{"compound": "hydroxylated anatase TiO2(001) at a terminal OH coverage of 4.7 nm⁻²", "system": "N atom (in C11H24N3Zr; bonded to 2 C and Zr; N-C 1.44 to 1.45 Å, N-Zr 2.02 Å) of reacted ZrCp(NMe2)3 (turned into C11H24N3Zr (with H from the slab, on O)), coverage = 0.78/nm2", "method": "r2SCAN ΔSCF on r2SCAN+rVV10 geometries", "remark": "not checked against measurements; the real surface's full reconstruction is left out; other products may be lower", "shift in N 1s binding energy from N bonded to 2 C and Zr in gas-phase ZrCp(NMe2)3 (mean over 3 atoms) [eV]": 0.05, "initial-state part of the N 1s shift (relative to N bonded to 2 C and Zr in gaseous ZrCp(NMe2)3, a mean over 3 such atoms) [eV]": 1.10, "final-state (screening) part of the N 1s shift (relative to N bonded to 2 C and Zr in gaseous ZrCp(NMe2)3, a mean over 3 such atoms) [eV]": -1.05}